Within r²SCAN, bcc W Σ5 (210)[001] symmetrical tilt grain boundary with Re impurity (W substitutional site, 1.0 Å off the boundary plane, 1 solute/0.90 nm²) (remark: this method missed its lab check) is found to have a solute segregation energy, referenced to a substitutional site in bulk W (negative values favour segregation) of -0.51 eV.